Ga in place of one Si atom 2.7 Å below the Si-terminated hexagonal MoSi2(10-11) surface; rev-vdW-DF2 (remark: this method missed its lab check on pure metals); substitution energy (Ga taken from gaseous GaH3 minus 3/2 H2, Si returned to solid Si): -1.00 eV; segregation energy (from the like site 4.5 Å deep, negative if this site is favored): 0.00 eV
one oxygen atom incorporated on the molybdenum sublattice of Mo₃Si at 4.1 Å below the silicon-terminated (110) face, oxygen relaxes away from the ideal site; RPBE on rescaled rev-vdW-DF2 geometries (remark: the same calculation in rev-vdW-DF2 missed its lab check on pure metals); substitution energy (O taken from gaseous H2O minus H2, Mo returned to solid Mo): 3.19 eV
Al/Rh-terminated RhAl(110) with one Al atom 2.2 Å below the surface replaced by C, carbon relaxes away from the ideal site; RPBE on rescaled rev-vdW-DF2 geometries (remark: the same calculation in rev-vdW-DF2 missed its lab check on pure metals; run without spin, though it may be magnetic); substitution energy (C taken from gaseous CH4 minus 2 H2, Al returned to solid Al): 5.69 eV; segregation energy (from the like site 4.3 Å deep, negative if this site is favored): -0.85 eV
one S dopant at a first-layer Mo lattice site of the Mo(110) slab, sulfur relaxes away from the ideal site; RPBE on rescaled rev-vdW-DF2 geometries (remark: the same calculation in rev-vdW-DF2 missed its lab check on pure metals); substitution energy (S taken from gaseous H2S minus H2, Mo returned to solid Mo): -1.21 eV; segregation energy (from the like site 4.4 Å deep, negative if this site is favored): -2.85 eV
Sb substituting for one Al atom in the outermost atomic layer of Al-terminated θ-CuAl₂(001); r2SCAN+rVV10 on rescaled rev-vdW-DF2 geometries (remark: the same calculation in rev-vdW-DF2 missed its lab check on pure metals); substitution energy (Sb taken from gaseous SbH3 minus 3/2 H2, Al returned to solid Al): -1.66 eV; segregation energy (from the like site 4.7 Å deep, negative if this site is favored): -1.41 eV
substitutional Al at a site 4.3 Å below the Rh(111) surface; r2SCAN+rVV10 on rescaled rev-vdW-DF2 geometries (remark: the same calculation in rev-vdW-DF2 missed its lab check on pure metals; the slab may have a lower magnetic state); substitution energy (Al taken from solid Al, Rh returned to solid Rh): -1.76 eV
Zn_Co defect at a site 1.9 Å under the (0001) surface of ferromagnetically ordered Co; r2SCAN+rVV10 on rescaled rev-vdW-DF2 geometries (remark: the same calculation in rev-vdW-DF2 missed its lab check on pure metals); substitution energy (Zn taken from solid Zn, Co returned to ferromagnetic solid Co): 0.39 eV; segregation energy (from the like site 4.0 Å deep, negative if this site is favored): 0.13 eV
amorphous Ta₇₅Si₂₅ with one Ta atom replaced by Si, averaged over the different sites; DFT (r2SCAN) (remark: not checked against measurements; a learned potential made the glass); substitution energy (against bulk Si and bulk Ta): -0.01 eV
Mg substituting for one W atom at a depth of 5.1 Å in Si-terminated tetragonal WSi₂(112); rev-vdW-DF2 (remark: this method missed its lab check on pure metals); substitution energy (Mg taken from solid Mg, W returned to solid W): 2.17 eV
Ru_Ni substitutional defect 0.7 Å beneath the Ni-terminated (100) surface of δ-Ni₂Si, indexed with b < a < c; r2SCAN+rVV10 on rescaled rev-vdW-DF2 geometries (remark: the same calculation in rev-vdW-DF2 missed its lab check on pure metals; the clean slab may be magnetic); substitution energy (Ru taken from solid Ru, Ni returned to ferromagnetic solid Ni): 0.78 eV
As in place of one Si atom in the top plane of the Si-terminated C49-TiSi2(021) surface, axes a < c < b; BEEF-vdW on rescaled rev-vdW-DF2 geometries (remark: the same calculation in rev-vdW-DF2 missed its lab check on pure metals; the real surface would probably be partly covered by its own adatoms); substitution energy (As taken from gaseous AsH3 minus 3/2 H2, Si returned to solid Si): -1.73 eV; segregation energy (from the like site 5.4 Å deep, negative if this site is favored): -1.40 eV
one Sb dopant at a first-layer W lattice site of the W(100) slab; BEEF-vdW on rescaled rev-vdW-DF2 geometries (remark: the same calculation in rev-vdW-DF2 missed its lab check on pure metals); substitution energy (Sb taken from gaseous SbH3 minus 3/2 H2, W returned to solid W): -3.26 eV; segregation energy (from the like site 4.6 Å deep, negative if this site is favored): -4.49 eV
P in place of one Ti atom 5.1 Å below the Si/Ti-terminated Ti5Si3(0001) surface, P relaxes off the site; BEEF-vdW on rescaled rev-vdW-DF2 geometries (remark: the same calculation in rev-vdW-DF2 missed its lab check on pure metals); substitution energy (P taken from gaseous PH3 minus 3/2 H2, Ti returned to solid Ti): 1.15 eV
substitutional Si at a site 4.6 Å below the Nb(110) surface; r2SCAN+rVV10 on rescaled rev-vdW-DF2 geometries (remark: the same calculation in rev-vdW-DF2 missed its lab check on pure metals); substitution energy (Si taken from solid Si, Nb returned to solid Nb): -1.25 eV
Ge in place of one Cu atom in the top plane of the Cu(110) surface; rev-vdW-DF2 (remark: this method missed its lab check on pure metals); substitution energy (Ge taken from solid Ge, Cu returned to solid Cu): -0.73 eV; segregation energy (from the like site 3.7 Å deep, negative if this site is favored): -0.79 eV
substitutional C at a site 1.9 Å below the Pd(100) surface, carbon relaxes away from the ideal site; rev-vdW-DF2 (remark: this method missed its lab check on pure metals; metastable, as a structure with a displaced host atom lies lower); substitution energy (C taken from gaseous CH4 minus 2 H2, Pd returned to solid Pd): 2.04 eV; segregation energy (from the like site 3.9 Å deep, negative if this site is favored): -0.44 eV
Al/Ni-terminated NiAl(110) with one Al atom 2.1 Å below the surface replaced by C, carbon relaxes away from the ideal site; RPBE on rescaled rev-vdW-DF2 geometries (remark: the same calculation in rev-vdW-DF2 missed its lab check on pure metals; metastable, as a structure with a displaced host atom lies lower); substitution energy (C taken from gaseous CH4 minus 2 H2, Al returned to solid Al): 4.97 eV
O in place of one Al atom in the top plane of the Al-terminated RuAl(100) surface, O relaxes off the site; RPBE on rescaled rev-vdW-DF2 geometries (remark: the same calculation in rev-vdW-DF2 missed its lab check on pure metals; metastable, as the impurity lies lower away from the site); substitution energy (O taken from gaseous H2O minus H2, Al returned to solid Al): 2.47 eV; segregation energy (from the like site 5.8 Å deep, negative if this site is favored): -2.70 eV
O in place of one Ti atom 4.0 Å below the Al-terminated Al3Ti(110) surface, O relaxes off the site; RPBE on rescaled rev-vdW-DF2 geometries (remark: the same calculation in rev-vdW-DF2 missed its lab check on pure metals); substitution energy (O taken from gaseous H2O minus H2, Ti returned to solid Ti): 1.73 eV
substitutional Pt on one Si site 5.3 Å below the Si-terminated ZrSi₂(021) surface, axes c < a < b; r2SCAN+rVV10 on rescaled rev-vdW-DF2 geometries (remark: the same calculation in rev-vdW-DF2 missed its lab check on pure metals); substitution energy (Pt taken from solid Pt, Si returned to solid Si): -0.09 eV
stepped Ir(211) with one Ir atom at a depth of 2.2 Å replaced by Ag; RPBE on rescaled rev-vdW-DF2 geometries (remark: the same calculation in rev-vdW-DF2 missed its lab check on pure metals); substitution energy (Ag taken from solid Ag, Ir returned to solid Ir): 1.32 eV; segregation energy (from the like site 4.6 Å deep, negative if this site is favored): -0.32 eV
one germanium atom incorporated on the platinum sublattice of PtSi at 1.0 Å below the silicon-terminated (011) face, Ge relaxes to an off-site position, axes chosen so that b < a < c; r2SCAN+rVV10 on rescaled rev-vdW-DF2 geometries (remark: the same calculation in rev-vdW-DF2 missed its lab check on pure metals); substitution energy (Ge taken from solid Ge, Pt returned to solid Pt): 1.94 eV; segregation energy (from the like site 4.0 Å deep, negative if this site is favored): -1.56 eV
TaSi₂(101̄2) slab containing one Si_Ta antisite defect 0.8 Å from its Si-terminated surface, silicon relaxes away from the ideal site; rev-vdW-DF2 (remark: this method missed its lab check on pure metals); substitution energy (Si taken from solid Si, Ta returned to solid Ta): 2.39 eV; segregation energy (from the like site 4.2 Å deep, negative if this site is favored): -1.53 eV
Al/Sc-terminated Al₃Sc(111) with one Al atom 2.5 Å below the surface replaced by Cu; BEEF-vdW on rescaled rev-vdW-DF2 geometries (remark: the same calculation in rev-vdW-DF2 missed its lab check on pure metals); substitution energy (Cu taken from solid Cu, Al returned to solid Al): 0.45 eV; segregation energy (from the like site 4.9 Å deep, negative if this site is favored): 0.17 eV
O in place of one N atom 2.4 Å below the N-terminated ε-TaN(10-11) surface; rev-vdW-DF2 (remark: this method missed its lab check on pure metals; metastable, as the impurity lies lower away from the site); substitution energy (O taken from gaseous H2O minus H2, N returned to gaseous NH3 minus 3/2 H2): 0.52 eV; segregation energy (from the like site 4.8 Å deep, negative if this site is favored): -0.01 eV
substitutional Ru at the Ir site 0.3 Å below the Al/Ir-terminated IrAl(110) surface; BEEF-vdW on rescaled rev-vdW-DF2 geometries (remark: the same calculation in rev-vdW-DF2 missed its lab check on pure metals); substitution energy (Ru taken from solid Ru, Ir returned to solid Ir): 0.69 eV; segregation energy (from the like site 4.4 Å deep, negative if this site is favored): 0.58 eV
one carbon atom incorporated on the iridium sublattice of IrSi at 0.6 Å below the silicon-terminated (011) face, C relaxes to an off-site position, axes chosen so that b < a < c; BEEF-vdW on rescaled rev-vdW-DF2 geometries (remark: the same calculation in rev-vdW-DF2 missed its lab check on pure metals); substitution energy (C taken from gaseous CH4 minus 2 H2, Ir returned to solid Ir): 4.07 eV
Al/Co-terminated CoAl(110) with one Al atom 2.1 Å below the surface replaced by Cu; rev-vdW-DF2 (remark: this method missed its lab check on pure metals); substitution energy (Cu taken from solid Cu, Al returned to solid Al): 1.86 eV; segregation energy (from the like site 4.1 Å deep, negative if this site is favored): 0.06 eV
substitutional In at the Si site 4.4 Å below the Co/Si-terminated CoSi(100) surface; BEEF-vdW on rescaled rev-vdW-DF2 geometries (remark: the same calculation in rev-vdW-DF2 missed its lab check on pure metals; the clean slab may be magnetic); substitution energy (In taken from gaseous InH3 minus 3/2 H2, Si returned to solid Si): 0.75 eV
P incorporated at one Si lattice site in the surface plane of NiSi(111) with mixed Ni–Si termination, indexed with b < a < c; BEEF-vdW on rescaled rev-vdW-DF2 geometries (remark: the same calculation in rev-vdW-DF2 missed its lab check on pure metals); substitution energy (P taken from gaseous PH3 minus 3/2 H2, Si returned to solid Si): -0.67 eV; segregation energy (from the like site 4.9 Å deep, negative if this site is favored): -0.68 eV
amorphous Ti₄₂Si₈N₅₀ with one Ti atom replaced by Au, averaged over the different sites; DFT (r2SCAN) (remark: not checked against measurements; a learned potential made the glass); substitution energy (against bulk Au and bulk Ti): 3.77 eV
stepped Ru(101̄5) with one Ru atom at a depth of 2.3 Å replaced by Cu; BEEF-vdW on rescaled rev-vdW-DF2 geometries (remark: the same calculation in rev-vdW-DF2 missed its lab check on pure metals); substitution energy (Cu taken from solid Cu, Ru returned to solid Ru): 0.71 eV; segregation energy (from the like site 3.9 Å deep, negative if this site is favored): -0.09 eV